First-principles data

At the RPBE//rev-vdW-DF2 level, the reaction Si(CH3)(N(CH3)2)* → SiN(CH3)2* + CH3* on Mo(110) shows a forward activation barrier from the adsorbed reactant of 0.82 eV.
According to r2SCAN+rVV10//rev-vdW-DF2, CCCHO(a) → CHCC(a) + O(a) on the Rh(211) facet (remark: the same calculation in rev-vdW-DF2 missed its lab check; the slab's lower magnetic state isn't used) has a forward activation barrier from the adsorbed reactant of 1.09 eV.
According to optB88-vdW//rev-vdW-DF2, CF$_{3}$C(O)$_{2}$CHC(O)CF$_{2}$O(a) → CF$_{2}$C(O)CHC(CF$_{3}$)(O)O(a) + O(a) on the Cu(111) facet (remark: the same calculation in rev-vdW-DF2 missed its lab check) has a forward activation barrier from the adsorbed reactant of 1.55 eV.
According to r2SCAN+rVV10//rev-vdW-DF2, CHCHCHCHC(a) → CCHCHCHC(a) + H(a) on the Ir(111) facet (remark: the same calculation in rev-vdW-DF2 missed its lab check) has a forward activation barrier from the adsorbed reactant of 0.49 eV.
According to RPBE//rev-vdW-DF2, the reaction RuO(dmbd)* → RuO* + dmbd* on Ru(10-15) (dmbd: 2,3-dimethylbutadiene) has a forward activation barrier from the adsorbed reactant of 0.28 eV.
At the r2SCAN+rVV10//rev-vdW-DF2 level, CH$_{2}$CHCHCH_ads → CHCHCHCH_ads + H_ads on silicon-terminated tetragonal MoSi$_{2}$(112) (remark: the same calculation in rev-vdW-DF2 missed its lab check; the surface itself rearranges) shows a forward activation barrier from the adsorbed reactant of 1.52 eV.
At the RPBE//rev-vdW-DF2 level, the reaction H2* → 2 H* on Si-terminated HfSi(210) (axes b < c < a) shows a forward activation barrier from the adsorbed reactant of 0.65 eV and a TS energy vs. gas-phase reactant of 0.47 eV.
At the r2SCAN+rVV10//rev-vdW-DF2 level, WO$_{2}$I_ads → WOI_ads + O_ads on silicon-terminated tetragonal WSi$_{2}$(112) (remark: the same calculation in rev-vdW-DF2 missed its lab check; the saddle has no imaginary mode on a rigid slab) shows a forward activation barrier from the adsorbed reactant of 1.27 eV.